Formula  Functional  Remark  Mass density (ρ) [g/cm3]  Tensile modulus [GPa]  Average cation coordination number  Average bond length [Å]  Formation energy per atom (E_form) [eV/atom]
a-Hf0.54Si0.24La0.11Ti0.11O1.945  r²SCAN+rVV10  a learned potential made the glass  6.639  108  5.66  2.068  -3.49
a-In0.87Hf0.13O1.565  r²SCAN+rVV10  a learned potential made the glass  7.287  122  5.79  2.156  -2.07